Computed values

Within r2SCAN, HfSi$_{4}$CGe$_{4}$ [R3m, rhombohedral] is found to have a DOS near E$_{F}$ (about ±0.2 eV) of 0.432 states/eV per atom.

ZnMnAs [P4/nmm, tetragonal] was studied in PBE, where its magnetic moment equals 0.00 μB per atom.

Within SevenNet-0 (machine-learned potential), InGa$_{3}$As$_{4}$ [Amm2, orthorhombic] (+1.5% biaxial strain in the (001) plane) is found to have a mean atomic volume of 25.6 Å³/atom.

Sc4C3N [Pm-3m] was studied in r2SCAN, where its mean atomic volume equals 12.5 Å³/atom.

Within PBEsol, Si$_{2}$CGe [Pmn2$_{1}$, orthorhombic] is found to have a ΔE$_{f}$ of 0.15 eV per atom.

Within PBE, Lu$_{3}$NbO$_{7}$ [Cmmm, orthorhombic] is found to have a mean atomic volume of 13.3 Å³/atom.

Within PBE+D3(BJ), InGa$_{3}$Se$_{4}$ [P3m1, trigonal] (-1.5% biaxial strain in the (0001) plane) is found to have an effective mass of electrons of 0.11 mₑ.

Within LDA, MnVO$_{4}$ [Cmmm, orthorhombic] is found to have a ΔE$_{f}$ of -2.40 eV per atom.